r²SCAN+rVV10//rev-vdW-DF2 run on CHCCHCHCCH* on W(110) (remark: the same calculation in rev-vdW-DF2 missed its lab check on binding energies) finished: Gibbs adsorption energy within the harmonic approximation at 200 °C and 10 Pa = -7.86 eV, Gibbs adsorption energy within the harmonic approximation at 300 °C and 10 Pa = -7.52 eV, Gibbs adsorption energy within the harmonic approximation at 400 °C and 10 Pa = -7.18 eV
PBEsol (partly with r²SCAN force constants) + T-matrix run on 4H-SiC [P63mc], Mg on C's site, 4H polytype, quasi-cubic (k) C site, charge +4, Mg relaxed off the site, like an interstitial beside a vacancy (remark: not checked against measurements; the defect's scattering is probably a little low; a weak resonance can come from the cell's size; from a small supercell, whose images affect the defect strongly; rough, as an atom is too loosely held to be harmonic) finished: resonant frequency of phonon–defect scattering = 0.38 THz
r2SCAN run on Σ51 (551)[1-10] symmetric tilt grain boundary in rock-salt ZrN finished: minimum N-N internuclear distance = 2.97 angstrom, nearest-neighbor N-Zr distance (shortest) = 2.14 angstrom, minimum Zr-Zr internuclear distance = 2.91 angstrom
HSE06 on r²SCAN geometries run on amorphous phase of In-Ga-Zn-O with 1:3:2 cation stoichiometry, O atom (bonded to 3 In and 1 Ga; 3.72 Å from the defect) at an O vacancy holding one H (charge -1; as H on metal; the missing O was bonded to 1 In and 3 Ga; nearest metals Ga at 1.8 Å, Ga at 2.2 Å, In at 2.2 Å, Ga at 2.4 Å and Ga at 3.0 Å) (remark: such values missed their lab check; a learned potential made the glass; metals trap two of the electrons, and in HSE06 such forms are almost never as stable as charge +1; includes a lasting rearrangement of the glass) finished: ¹⁷O quadrupolar coupling constant C_Q = -2.66 MHz
HSE06 run on interstitial H near the interface of SiO₂ with the ±c faces of 4H-SiC, 0.3 Å into the amorphous SiO2 from interface 2, the C face, (000-1), of 4H-SiC against SiO2, bonded to 1 C + 1 Si at charge +1, bonded to 1 Si at charge -1 (remark: one site in one model; this method missed its lab check; includes rebonding) finished: ΔQ between the relaxed geometries of charge states +1 and 0 = 6.9 amu^½ Å
ωB97X-D3(BJ) run on ligand-exchange intermediate for NbCl₅(g) + Al(CH₃)₃(g) → Nb(CH₃)Cl₄(g) + Al(CH₃)₂Cl(g), 2S+1 = 1, both reactant-side and product-side bonds present finished: Nb–Cl distance (bond broken in the reaction) = 2.56 angstrom, Mayer bond order for the niobium–chlorine bond that undergoes cleavage in the reaction = 0.59, Al–C distance (bond broken in the reaction) = 2.16 angstrom, Mayer bond order for the aluminum–carbon bond that undergoes cleavage in the reaction = 0.44, Nb-C internuclear distance for the bond formed in going from reactants to products = 2.33 angstrom, Mayer bond order of the Nb–C bond formed in the reaction = 0.76
PBEsol + Boltzmann transport with a constant mean free path run on Ca₅Hg₃ [I4/mcm, tetragonal], geometry optimized at the r²SCAN level (remark: the same calculation in r2SCAN missed its lab check) finished: ordinary low-field Hall coefficient R_H for B ∥ a at 295 K (negative for electrons) = -1.19 ×10⁻¹⁰ m³/C, R_H (ordinary, B → 0, B ∥ c, T = 295 K, negative if electron-like) = -1.68 ×10⁻¹⁰ m³/C, low-field ordinary Hall constant at 295 K, averaged over field directions (positive if hole-like) = -1.35 ×10⁻¹⁰ m³/C
B2GP-PLYP-D3(BJ)//ωB97X-D3(BJ) run on gaseous C5F10O, name: perfluoro(3-methyl-2-butanone) finished: first vertical ionization energy = 11.94 eV, adiabatic ionisation energy = 11.31 eV, adiabatic EA = 1.49 eV
r²SCAN+rVV10 run on alpha-GeTe [R3m], Er on Ge's site finished: net atomic charge of Er from Bader analysis, defect charge state +1 = 1.73 e
rev-vdW-DF2//r²SCAN+rVV10 run on a-SiO₂ with a surface fluorine concentration of 4.1 at./nm², etch step (*O)SiF3 + CF2(g) → SiF3-CF2-*O (CF2 inserting into the Si-O back bond; once the site has reacted with 1 HF), at a site with one Si that starts bonded to F at 1.56, F at 1.57, F at 1.57 and O at 1.61 Å, whose 1.61 Å bond breaks, 1.45 nm² cell (remark: not checked against measurements; one patch of a glass that a learned potential made; one site of one small amorphous model; the surface is metastable, as it has a lower form) finished: ΔE_ads prior to reaction (< 0 when bound) = -0.14 eV, E(product) − E(separated reactants) = -1.00 eV
r²SCAN ΔSCF run on pair of Pt(111) electrodes separated by amorphous HfO₂, Hf atom (bonded to 7 O at 2.07 to 2.37 Å; 5.5 Å into the amorphous HfO2 from the electrode's outer plane) in a stack (remark: atoms' shifts narrowly missed their lab check; one small model of the interface; the stack has a lower, rebuilt form; the oxide's binding energies are probably too high) finished: offset of the solid's Fermi-referenced Hf 4f binding energy from the vacuum-referenced Hf 4f ionization energy of gaseous HfF₄ = -9.08 eV
RPBE//rev-vdW-DF2 run on the reaction Si2Cl6* → 2 SiCl3* on Si-terminated NbSi2(10-12) precovered with 3.9 CH3O per nm², 1.53 nm² cell (remark: the surface itself rearranges; the layer rearranges into a higher form than its reference, and a lower one may exist; only an estimate, as no saddle converged) finished: transition-state energy relative to the gas-phase reactant = 2.63 eV